DFT results

## MgCoO₃(0001) (space group R3̄), slab thickness = 13.5 Å
HSE03 results
largest spin moment on one atom: 1.041 μB

## AuCoO₂(112̄0) (space group R3̄m), slab thickness = 7.2 Å
HSE06 results
largest spin moment on one atom: 2.904 μB

## rhombohedral BiFeO3 (space group R3c)
optB86b-vdW results
largest spin moment on one atom: 3.628 μB
experimental value: ordered moment = 3.75 μB (R3c, for Fe)

## CaMnF₆ (space group P312)
LDA+U results
largest spin moment on one atom: 2.876 μB

## Cs₂NaCrF₆ (space group Fm3̄m)
GGA-PBEsol results
largest spin moment on one atom: 2.694 μB

## OsO₂Cl₂, iodine substituting for chlorine in a sheet, 1 of 8 replaced
r²SCAN results
remark: doubtful
largest spin moment on one atom: 0.494 μB

## Zn₂Cr₃GaSe₈ (space group R3̄m)
r2SCAN+rVV10 results
remark: not the ground state
largest spin moment on one atom: 3.023 μB

## CuSO₃ (space group C2/m)
r2SCAN+D3(BJ) results
largest spin moment on one atom: 0.613 μB